the gas-phase reaction NbCp(CO)4 → Nb(CO)4 + Cp was studied in a collision-limit estimate on CCSD(T)//PBE0-D3(BJ) with Lindemann falloff (remark: not checked against measurements), where its log10 of an upper bound on the rate constant in s⁻¹ (300 °C, in 100 Pa of N2) equals -23.1.

Within a collision-limit estimate on ωB97M-V//PBE0-D3(BJ) with Lindemann falloff, the gas-phase reaction Rh2Cl2(PF3)4 → Rh2Cl2(PF3)3 + PF3 (remark: not checked against measurements) is found to have a log10 of an upper bound on the rate constant in s⁻¹ (300 °C, in 100 Pa of N2) of 1.0.

Within transition-state theory on PBE0-D3(BJ)//ωB97M-V with Lindemann falloff, the gas-phase reaction Co(Me-amd)2 → CoH(Me-amd) + CH3NC(CH3)NCH2 (Me-amd: N,N'-dimethylacetamidinate) (remark: the same calculation in ωB97M-V missed its lab check on main-group rates; the saddle lies below the separated products; a ground state's spin is unsure; a bond opens before this saddle, over an unknown barrier) is found to have a log10 of an upper bound on the rate constant in s⁻¹ (300 °C, in 100 Pa of N2) of -4.4.

Within a collision-limit estimate on r2SCAN-D4//PBE0-D3(BJ) with Lindemann falloff, the gas-phase reaction CH3C(CH3)NCHCH2 → CH3C(CH3)N + CH2CH (remark: not checked against measurements) is found to have a log10 of an upper bound on the rate constant in s⁻¹ (300 °C, in 100 Pa of N2) of -11.6.